{"compound": "bare Au(111)", "system": "ordered monolayer of the thiol C6H5F9S (R-SH → RS* + ½ H2, R = 1H,1H,2H,2H-perfluorohexyl)", "method": "optB88-vdW on rev-vdW-DF2 geometries", "remark": "not checked against measurements; without the metal adatoms that real thiolates bind; without the herringbone reconstruction; a small difference, which magnifies errors", "ΔE_rxn per additional molecule for a coverage change from 2.29 to 2.75 nm⁻² (exothermic if negative) [eV]": -1.0, "ΔE_rxn per additional molecule for a coverage change from 2.75 to 3.43 nm⁻² (exothermic if negative) [eV]": -1.3}
{"compound": "clean TiN(100) surface", "system": "ordered monolayer of the amine C10H6F17N (R-NH2 → RNH2*, R = 1H,1H,2H,2H-perfluorodecyl)", "method": "optB88-vdW on rev-vdW-DF2 geometries", "remark": "not checked against measurements; a small difference, which magnifies errors", "ΔE_rxn per additional molecule for a coverage change from 2.80 to 3.20 nm⁻² (exothermic if negative) [eV]": -2.4, "ΔE_rxn per additional molecule for a coverage change from 3.20 to 3.74 nm⁻² (exothermic if negative) [eV]": -1.7}
{"compound": "clean GaN(10-10) surface", "system": "ordered monolayer of the carboxylic acid C19H38O2 (R-COOH → RCOO* + H*, R = octadecyl, H* on a surface anion)", "method": "BEEF-vdW on rev-vdW-DF2 geometries", "remark": "not checked against measurements; a small difference, which magnifies errors", "ΔE_rxn per additional molecule for a coverage change from 2.43 to 3.04 nm⁻² (exothermic if negative) [eV]": -4.6, "ΔE_rxn per additional molecule for a coverage change from 3.04 to 4.06 nm⁻² (exothermic if negative) [eV]": -3.3}
{"compound": "pristine Ni(111)", "system": "ordered monolayer of the carboxylic acid C13H26O2 (R-COOH → RCOO* + ½ H2, R = dodecyl)", "method": "optB88-vdW on rev-vdW-DF2 geometries", "remark": "not checked against measurements; a small difference, which magnifies errors", "ΔE_rxn per additional molecule for a coverage change from 3.85 to 4.81 nm⁻² (exothermic if negative) [eV]": -2.5, "ΔE_rxn per additional molecule for a coverage change from 4.81 to 5.50 nm⁻² (exothermic if negative) [eV]": -2.0}
{"compound": "pristine Mo(110)", "system": "ordered monolayer of the thiol C11H25NS (R-SH → RS* + ½ H2, R = 11-aminoundecyl)", "method": "rev-vdW-DF2", "remark": "not checked against measurements; a small difference, which magnifies errors", "ΔE_rxn per additional molecule for a coverage change from 3.58 to 4.09 nm⁻² (exothermic if negative) [eV]": -3.1, "ΔE_rxn per additional molecule for a coverage change from 4.09 to 4.77 nm⁻² (exothermic if negative) [eV]": -3.1}
{"compound": "bare Ag(111)", "system": "ordered monolayer of the alkyne C6H10 (R-C≡CH → RCC* + ½ H2, R = butyl)", "method": "BEEF-vdW on rev-vdW-DF2 geometries", "remark": "not checked against measurements; a small difference, which magnifies errors", "ΔE_rxn per additional molecule for a coverage change from 3.97 to 4.63 nm⁻² (exothermic if negative) [eV]": 0.1, "ΔE_rxn per additional molecule for a coverage change from 4.63 to 5.56 nm⁻² (exothermic if negative) [eV]": 0.0}
{"compound": "pristine Ta(110)", "system": "ordered monolayer of the phosphonic acid C8H19O3P (R-PO(OH)2 → RPO3H* + ½ H2, R = octyl)", "method": "optB88-vdW on rev-vdW-DF2 geometries", "remark": "not checked against measurements; a small difference, which magnifies errors", "ΔE_rxn per additional molecule for a coverage change from 3.72 to 4.35 nm⁻² (exothermic if negative) [eV]": -4.1, "ΔE_rxn per additional molecule for a coverage change from 4.35 to 5.21 nm⁻² (exothermic if negative) [eV]": -3.4}
{"compound": "pristine Pt(111)", "system": "ordered monolayer of the thiol C2H6S (R-SH → RS* + ½ H2, R = ethyl)", "method": "BEEF-vdW on rev-vdW-DF2 geometries", "remark": "not checked against measurements; a small difference, which magnifies errors", "ΔE_rxn per additional molecule for a coverage change from 3.75 to 4.28 nm⁻² (exothermic if negative) [eV]": -1.0, "ΔE_rxn per additional molecule for a coverage change from 4.28 to 5.00 nm⁻² (exothermic if negative) [eV]": -0.8}
{"compound": "clean AlN(10-10) surface", "system": "ordered monolayer of the sulfonic acid C8H18O3S (R-SO3H → RSO3* + H*, R = octyl, H* on a surface anion)", "method": "r2SCAN+rVV10 on rev-vdW-DF2 geometries", "remark": "not checked against measurements; a small difference, which magnifies errors", "ΔE_rxn per additional molecule for a coverage change from 2.59 to 3.24 nm⁻² (exothermic if negative) [eV]": -6.2, "ΔE_rxn per additional molecule for a coverage change from 3.24 to 4.32 nm⁻² (exothermic if negative) [eV]": -3.3}
{"compound": "bare tetragonal SrTiO3(001), SrO-ended", "system": "ordered monolayer of the alcohol C10H5F17O (R-OH → RO* + H*, R = 1H,1H,2H,2H-perfluorodecyl, H* on a surface anion)", "method": "BEEF-vdW on rev-vdW-DF2 geometries", "remark": "not checked against measurements; a small difference, which magnifies errors", "ΔE_rxn per additional molecule for a coverage change from 1.65 to 2.20 nm⁻² (exothermic if negative) [eV]": -1.4, "ΔE_rxn per additional molecule for a coverage change from 2.20 to 3.30 nm⁻² (exothermic if negative) [eV]": -1.8}
{"compound": "bare Nb(110)", "system": "ordered monolayer of the phosphonic acid C6H7O3P (R-PO(OH)2 → RPO3H* + ½ H2, R = phenyl)", "method": "optB88-vdW on rev-vdW-DF2 geometries", "remark": "not checked against measurements; a small difference, which magnifies errors; at one density or more, a ring has leant over, and binds through its carbons; at one density or more, a proton has passed between the heads, so the equation gives their average form", "ΔE_rxn per additional molecule for a coverage change from 3.72 to 4.34 nm⁻² (exothermic if negative) [eV]": -2.7}
{"compound": "bare rutile SnO2(110)", "system": "ordered monolayer of the phosphonic acid C12H27O3P (R-PO(OH)2 → RPO3H* + H*, R = dodecyl, H* on a surface anion)", "method": "optB88-vdW on rev-vdW-DF2 geometries", "remark": "not checked against measurements; sensitive to the slab's thickness; a small difference, which magnifies errors; at one density or more, a proton has passed between the heads, so the equation gives their average form; at one density or more, protons moved, so the layer isn't quite the equation's product", "ΔE_rxn per additional molecule for a coverage change from 2.33 to 3.11 nm⁻² (exothermic if negative) [eV]": -3.7}
{"compound": "bare β-Ga2O3(010)", "system": "ordered monolayer of the phosphonic acid C18H39O3P (R-PO(OH)2 → RPO3H* + H*, R = octadecyl, H* on a surface anion)", "method": "rev-vdW-DF2", "remark": "not checked against measurements; the uncoated surface has a lower, rebuilt form; a small difference, which magnifies errors; at one density or more, protons moved, so the layer isn't quite the equation's product; at one density or more, includes a rearrangement of the surface", "ΔE_rxn per additional molecule for a coverage change from 1.46 to 2.91 nm⁻² (exothermic if negative) [eV]": -4.8, "ΔE_rxn per additional molecule for a coverage change from 2.91 to 4.37 nm⁻² (exothermic if negative) [eV]": -3.7}
{"compound": "Si(111), with one OH on each top Si atom", "system": "ordered monolayer of the aminosilane C16H37NSi (O-H* + R-SiMe2(NMe2) → O-SiMe2R* + HNMe2, R = dodecyl)", "method": "optB88-vdW on rev-vdW-DF2 geometries", "remark": "not checked against measurements; a small difference, which magnifies errors", "ΔE_rxn per additional molecule for a coverage change from 2.23 to 2.61 nm⁻² (exothermic if negative) [eV]": -2.3}
{"compound": "uncoated rutile-phase TiO2(110)", "system": "ordered monolayer of the phosphonic acid C11H25O3P (R-PO(OH)2 → RPO3H* + H*, R = undecyl, H* on a surface anion)", "method": "r2SCAN+rVV10 on rev-vdW-DF2 geometries", "remark": "not checked against measurements; sensitive to the slab's thickness; a small difference, which magnifies errors; at one density or more, protons moved, so the layer isn't quite the equation's product", "ΔE_rxn per additional molecule for a coverage change from 2.61 to 3.49 nm⁻² (exothermic if negative) [eV]": -2.8}
{"compound": "bare CoSi2(111), ending in a Si-Co-Si trilayer", "system": "ordered monolayer of the phosphonic acid C12H27O3P (R-PO(OH)2 → RPO3H* + ½ H2, R = dodecyl)", "method": "r2SCAN+rVV10 on rev-vdW-DF2 geometries", "remark": "not checked against measurements; a small difference, which magnifies errors; at one density or more, a proton has passed between the heads, so the equation gives their average form; at one density or more, includes a rearrangement of the surface", "ΔE_rxn per additional molecule for a coverage change from 3.28 to 4.10 nm⁻² (exothermic if negative) [eV]": -4.6}